Computed values

1. B4 ZnO, nearest-neighbor F_O–V_Zn pair, charge 0, spin 1/2, about C1 symmetry, nucleus: Zn with 4 O at 1.94 to 2.00 Å, 2.0 Å from the atom with the most spin, the higher in isotropic coupling's size of 2 such: HSE06 (remark: the isotropic part lacks core polarization) isotropic ⁶⁷Zn hyperfine coupling a -19.5 MHz, axial ⁶⁷Zn hyperfine coupling b (A∥ = a + 2b) -1.85 MHz